Simulation summary

We ran r2SCAN on cubic ErInRu2 (#225) and found that its partial density of states (PDOS) of erbium d orbitals at the Fermi energy is 0.40 per eV per Er atom.